Simulation summary

PdAu4Ag3 intermetallic (I4/mmm) | EAM (force field) | volume 16.5 Å³/atom
As3GeLa2Pd4 (P-4m2) | rev-vdW-DF2 | density of states within about 0.4 eV of the Fermi level 0.417 states/eV per atom
SSiY2 (I4_1/amd) | HSE | density of states within about 0.4 eV of the Fermi level 0.143 states/eV per atom
Ta3B4 (tantalum boride) (Immm), Fe replacing Ta (Fe_Ta) (7-fold site), 1 in 15 | r²SCAN | substitution energy 1.82 eV
manganese telluride (I-4m2), Se replacing Te (Se_Te), 1 in 16 | HSEsol | theoretical widest gap near the Fermi level 2.756 eV | theoretical gap between filled and empty levels 2.756 eV | net spin moment of the cell 0.000 μB | largest spin moment on one atom 4.572 μB [measured: undoped MnTe (NiAs type, P63/mmc): band gap = 1.3 eV]
Ti6CuAlGa (P-6) | GGA-PBEsol | density of states within about 0.4 eV of the Fermi level 1.129 states/eV per atom | shear modulus (Hill average) 64.11 GPa | Young's modulus (Hill average) 165.3 GPa | highest zone-centre vibration of the computed cell 371.0 cm⁻¹ | energy of mixing from Ti6CuGa2 and Ti6CuAl2 in the P-62m structure 0.042 meV/atom | Poisson's ratio (Hill average) 0.289
GaAl3P2As2 (P-4m2), In substituting for Al (next to 4 As), 1 in 12 | r²SCAN | theoretical widest gap near the Fermi level 1.793 eV | theoretical gap between filled and empty levels 1.793 eV
PtSSe, Cl replacing Se (Cl_Se) in a sheet, 1 in 12 | mBEEF (remark: doubtful) | work function 5.24 eV
Ag2AsS3 (Imm2) | GGA-PBEsol | shear modulus (Hill average) 14.88 GPa | Young's modulus (Hill average) 41.13 GPa | Poisson's ratio (Hill average) 0.383 | longitudinal speed of sound in a polycrystal 3.980 km/s | transverse speed of sound in a polycrystal 1.736 km/s | elastic Debye temperature 209.3 K
RbKCaH4 (rubidium potassium calcium hydride) (I4mm), (100) facet, 6.6 Å film | HSE | ionization potential 4.57 eV
bismuth (P6_3/mmc), (0001) facet, 10.4 Å film | PBEsol+D3(BJ) (remark: doubtful) | density of states within about 0.2 eV of the Fermi level 0.361 states/eV per atom
copper, Co substitutional (Co_Cu), 12.5% Co | AM05 | density of states within about 0.4 eV of the Fermi level 0.767 states/eV per atom | spin polarisation near the Fermi level -52.48 % | net spin moment of the cell 0.976 μB | largest spin moment on one atom 1.044 μB
CdSe2Te2Zn3 (P3m1), (11-20) facet, 6.3 Å film | SevenNet-0 (machine-learned potential) | surface energy 0.16 J/m2
La2Ru2Ga2C (C2/m) | GGA-PBEsol | bulk modulus 88 GPa
LaTaO4 (Cmc21), Se substituting for O (site 4 of 4), 6.25% Se | HSE | theoretical widest gap near the Fermi level 3.531 eV | theoretical gap between filled and empty levels 3.531 eV
barium manganite (R3m), neutral missing O atom (v_O) (site 1 of 3), 30-atom cell | r²SCAN | net spin moment of the cell 6 μB | largest spin moment on one atom 3.101 μB